{"formula": "Ni₂CoFe", "sg": "R3m", "case": "external pressure of 3 GPa", "xc": "PBEsol", "volume per atom [Å³/atom]": 10.6}
{"formula": "CoFe₂Mn", "sg": "P3m1", "xc": "PBE", "DOS near E_F (about ±0.2 eV) [states/eV per atom]": 1.326, "mean carrier speed at the Fermi energy [10⁵ m/s]": 2.785}